Simulation summary

## monoclinic Ge3Si3N8 (Cc)
GLLB-SC results
effective mass of electrons: 0.37 mₑ

## tetragonal IrNi2Cu2 (I4/mmm)
PET-OMat-S (machine-learned potential) results
formation energy per atom: 0.14 eV atom⁻¹